Ni₃Tl₂S₂ in P6₃mc, #186 was studied in DFT (r2SCAN), where its net spin moment equals 0.00 Bohr magnetons per atom.